Calculated properties

formula & symmetry & case & theory & walk-off of the best phase-matched direction at 10600 nm [degrees] & birefringence at 10600 nm & shortest phase-matched harmonic [nm] \\
\hline
BeHgTe2 & I-42d & wavelength: 10600 & crystal optics for second-harmonic generation (r²SCAN's bands, shifted to HSE06's gap) & 3.0 & 0.151 & 824 \\